First-principles data

We ran optB88-vdW//r²SCAN+rVV10 on the reaction O-H* + HfCl4 → O-HfCl3* + HCl at a full inhibitor layer of (dimethylamino)trimethylsilane (bound by SiMe3(NMe2) + H* → SiC3H9* + C2H7N; 3.4 per nm²) on amorphous InGaZnO4 with 6.9 OH per nm² (1.16 nm² cell) (remark: not checked against measurements; a product has no bond to the surface, and might desorb; a surface atom is drawn up, over an unknown barrier; one patch of a glass that a learned potential made; the slab has a lower form) and found that its reaction energy between isolated reactants and isolated products is 0.78 eV.